Compound; Symmetry; Case; Method; Remark; Result
melilite-type Y2Be2SiO7(100) surface; -; 10.9 Å thin film; SevenNet-0 (machine-learned potential); -; γ_surf 1.1 J/m2
Al5Cu3Co; #5; -; PBEsol; -; "N(E) within ~0.4 eV of E_F 0.566 states/eV per atom; spin polarisation of the electronic states near the Fermi level -27.48 %; maximum atom-resolved spin moment 0.814 μB"
hexagonal La2O2S(11-20) surface; #164; 4.0 Å thin film; LDA; -; ionization energy 4.8 eV
NiCo5Ge2Si4; #25; Au_Ni, 1/4 substitution; r²SCAN; -; "a-axis lattice constant 3.806 angstrom; b lattice parameter 3.872 angstrom; c 9.214 angstrom; mean distance between the dopant and its 13 nearest neighbours 2.691 angstrom; change in average atomic volume 2.086 %"
Zn2Pb3S5; #8; neutral V_S (site 1 of 5), 30 atoms per supercell, pure elements as reference; r2SCAN+SOC; doubtful: it includes the strain energy of another functional's geometry; formation energy E_f 3.6 eV
IrFeLaSi2; #119; -; PBEsol; -; volume 17 Å³/atom
PtCu4; I4/m; -; r2SCAN+SOC; -; volume 12 Å³/atom
VMoFe2; P4/mmm; -; SCAN+rVV10; doubtful: it includes the strain energy of another functional's geometry; ΔE_f 0.1 eV per atom
Fe3LaCaSrO9; #156; -; BEEF-vdW; -; magnetization M 0.7 μB per atom
ordered MoSi0.5Ge1.5(010) surface; #8; 4.9 Å thin film; HSE06; -; theoretical energy gap 0.0 eV
WTa2TiN4; #156; Pb_Ta (site 1 of 2), 1/8 substitution; LDA; -; N(E) within ~0.4 eV of E_F 0.313 states/eV per atom
SrAuP; P213; -; PBEsol; -; lowest zone-center optical phonon frequency (negative if imaginary) 40.60 cm^-1
ThK4O4(010) surface; #12; 7.5 Å thin film; PBEsol; -; ionization energy 2.7 eV
BiNa2Cs(110) surface; #225; 11.5 Å thin film; HSE06; doubtful: it includes the strain energy of another functional's geometry; γ_surf 0.1 J/m2
AlGa2As3; #4; neutral V_As (next to 1 Al and 3 Ga), 72 atoms per supercell, pure elements as reference; PBEsol; doubtful; formation energy E_f 3.2 eV
ordered HfS1.5Te0.5; #12; isolated sheet, 2L; HISS+SOC; doubtful: this k-mesh is coarse for a metal; CBM depth below vacuum 4.8 eV
GaAuZr4N2(11-20) surface; #187; 8.1 Å thin film; r²SCAN; -; work function Φ 3.1 eV
HfPtSe2Te2; Cm; sheet, 1 layer; LDA; doubtful; CBM depth below vacuum 4.9 eV
Ba4N2HBr; R-3m; (11-20) surface, 6.0 Å film; LDA; -; ionization energy 1.8 eV
Ni3Pt(010) surface; #12; 5.2 Å thin film; PBEsol; -; "N(E) within ~0.2 eV of E_F 1.928 states/eV per atom; spin polarisation of the electronic states near the Fermi level -78.14 %; maximum atom-resolved spin moment 0.852 μB"
AlTa3C2 MAX phase; -; Ti_Ta (3-fold site), 1/24 substitution; PET-OMAD-S (machine-learned potential); -; energy of substitution -0.6 eV
Cu2Au3(001) surface; #71; 7.5 Å thin film; r²SCAN; -; work function Φ 4.8 eV
GeGaSbSe; #156; -; LDA; doubtful: the result may owe much to the strain of another method's geometry; average electron effective mass 0.24 m₀
AlZnPdTi(110) surface; #216; 6.5 Å thin film; r2SCAN+SOC; -; γ_surf 1.5 J/m2
GaTi2; #63; Mo_Ti (next to 4 Ga and 8 Ti), 1/24 substitution; HSE06; -; energy of substitution -0.1 eV
Nb2Sr2O7; #12; -; PBEsol; -; K_0 83 GPa
HfVSi2O7; C2; neutral He interstitial, 33-atom cell; HSE06; -; "theoretical largest E_g near the Fermi energy 3.575 eV; theoretical E_LUMO − E_HOMO 3.575 eV; total magnetization of the cell 9 μB; maximum atom-resolved spin moment 2.438 μB"
PbBa2B6O12; #148; -; HISS; -; "theoretical largest E_g near the Fermi energy 5.869 eV; theoretical E_LUMO − E_HOMO 5.869 eV"
Al2WTi4C3; #160; neutral W_Al (next to 6 Al and 6 Ti), calculated in a cell of 40 atoms; HSE06; -; N(E) within ~0.4 eV of E_F 0.296 states/eV per atom
InZn3Pt4Mg4; #215; -; r2SCAN+D3(BJ)-ATM; -; ΔE_f -0.5 eV per atom
MoN; #194; -; HSEsol; -; N(E) within ~0.4 eV of E_F 0.289 states/eV per atom
SnGe11; #8; In_Sn, 1/4 substitution; HSE06; -; N(E) within ~0.4 eV of E_F 0.090 states/eV per atom